First-principles data

Within DFT-r2SCAN, NiCdO₂ [P3m1, #156] is found to have a density of states within about 0.2 eV of the Fermi energy of 0.425 states/eV per atom, an average band velocity magnitude at EF of 2.110 10⁵ m/s, a spin polarization near EF of -94.19 % and a largest local magnetic moment (spin contribution) of 1.571 μ_B. Within DFT-PBEsol, Sr2FeNiO6 [Fm-3m] is found to have an atomic volume of 10.8 Å³ per atom.